1. gas-phase reaction HfI4 + SiH3OH → Hf(OSiH3)I3 + HI, second reactant: a molecular model of a lone silanol, in its smallest model; surface modeled: silica: PBE0-D3(BJ)//ωB97X-D3(BJ) (remark: not checked against measurements) ΔrH(298 K) -24.9 kJ mol⁻¹
2. HfZrO4 (space group Pc), Ge on Hf's site, polar orthorhombic phase, Hf and Zr in alternate (001) planes, charge -1, spin 1/2, about C1 symmetry, nucleus: O with 1 Hf at 2.09 Å, 2 Zr at 2.10 to 2.22 Å and 1 Ge at 2.39 Å, 2.39 Å from the atom with the most spin: DD-PBE0 on HSE06 geometries (remark: this charge is never the stable one) isotropic part of the ¹⁷O hyperfine tensor -25.1 MHz, anisotropic ¹⁷O hyperfine coupling constant b (A∥ = a + 2b) -6.37 MHz, ¹⁷O quadrupolar coupling constant CQ -0.96 MHz, net spin within the atom's Voronoi cell 0.046 electrons
3. CH3N(C)CH2(a) → CH3NC(a) + CH2(a) on the copper (111) surface: rev-vdW-DF2 (remark: this method missed its lab check; a stray imaginary mode, so a lower structure may lie near) Ea from the adsorbed reactant 1.10 eV
4. c-boron nitride, tantalum interstitial (Ta(i)): G0W0 from r²SCAN + r²SCAN relaxation energies (remark: a lower state may be missing; spin-orbit coupling matters here, and is left out; less sure for a partly filled d or f shell; an unsure finite-size correction; a charge may not be stable; the host's gap may be too narrow; not converged with the cell's size; not checked against measurements) (3+/2+) CTL above the VBM 2.19 eV